Simulation summary

Crystal  Space group  Functional  Formation energy [eV/atom]
Ni$_3$FeV$_2$  P4/mmm  LDA  -0.16